Simulation summary

La$_3$Mg$_2$Ag$_3$In [Amm2] by r²SCAN -> ω$_p$ (E ∥ a) 3.9 eV, ω$_p$ (E ∥ b) 2.4 eV, c-axis plasma frequency 2.5 eV